Simulation summary

Q: What does HSE06 hybrid DFT give for a complex of lithium at an interstitial site and an yttrium dopant on a hafnium site in monoclinic HfO2 in P2_1/c (charge +1, spin 1/2, about C1 symmetry, nucleus: O with 3 Hf at 2.04 to 2.18 Å, 2.65 Å from the atom with the most spin) (remark: a lower, rearranged state exists)?
A: The isotropic ¹⁷O hyperfine coupling a is -14.8 MHz, the axial ¹⁷O hyperfine coupling b (A∥ = a + 2b) is -16.1 MHz, the quadrupole coupling eQVzz/h of ¹⁷O is -1.69 MHz, the field-gradient asymmetry η is 0.40, the net spin on the atom (in its Voronoi cell) is 0.093 electrons and the net s spin on the atom (in its PAW sphere) is 0.003 electrons.

Task: estimate the PBEsol on HSE06 geometries result for a complex of a lanthanum dopant on a hafnium site and an aluminum dopant on a zirconium site in HfZrO4 in Pc (polar orthorhombic phase, Hf and Zr in alternate (001) planes, charge -1, spin 1/2, about C1 symmetry, nucleus: O with 2 Hf at 2.04 to 2.14 Å and 1 Zr at 2.16 Å, 4.6 Å from the atom with the most spin) (remark: this charge is never the stable one).
Answer: isotropic ¹⁷O hyperfine coupling a -3.53 MHz, axial ¹⁷O hyperfine coupling b (A∥ = a + 2b) -7.32 MHz, quadrupole coupling eQVzz/h of ¹⁷O 1.01 MHz and net spin on the atom (in its Voronoi cell) 0.046 electrons

Task: estimate the PBEsol on HSE06 geometries result for a complex of an yttrium dopant on a zirconium site and a titanium dopant on a zirconium site in baddeleyite (ZrO2) (charge 0, spin 1/2, about C1 symmetry, nucleus: O with 3 Zr at 2.05 to 2.17 Å, 2.7 Å from the atom with the most spin) (remark: a lower, rearranged state exists).
Answer: isotropic ¹⁷O hyperfine coupling a -3.32 MHz, axial ¹⁷O hyperfine coupling b (A∥ = a + 2b) -8.77 MHz, quadrupole coupling eQVzz/h of ¹⁷O -0.56 MHz and net spin on the atom (in its Voronoi cell) 0.056 electrons

Task: estimate the DD-PBE0 on HSE06 geometries result for a complex of an aluminum monovacancy and a nitrogen dopant on an oxygen site in theta-Al2O3 (charge -2, spin 1, on the Al site with 4 O at a mean 1.77 Å and the O site with 3 Al at a mean 1.83 Å, about Cs symmetry, nucleus: O with 3 Al at 1.76 to 1.85 Å, 2.7 Å from the atom with the most spin, mean of 2 alike).
Answer: isotropic ¹⁷O hyperfine coupling a -5.39 MHz, axial ¹⁷O hyperfine coupling b (A∥ = a + 2b) -2.05 MHz, quadrupole coupling eQVzz/h of ¹⁷O 4.09 MHz and net spin on the atom (in its Voronoi cell) 0.020 electrons

Q: What does PBEsol on HSE06 geometries give for a complex of a titanium dopant on a gallium site and a lithium dopant on a gallium site in beta-Ga2O3 in C2/m (charge +2, spin 3/2, on the Ga site with 4 O at a mean 1.84 Å and the Ga site with 6 O at a mean 2.00 Å, about Cs symmetry, nucleus: O with 1 Li at 1.93 Å and 2 Ga at 2.03 Å, with the most spin) (remark: the ground state is unsure)?
A: The isotropic ¹⁷O hyperfine coupling a is -8.69 MHz, the axial ¹⁷O hyperfine coupling b (A∥ = a + 2b) is -34.4 MHz, the quadrupole coupling eQVzz/h of ¹⁷O is -10.2 MHz and the net spin on the atom (in its Voronoi cell) is 0.747 electrons.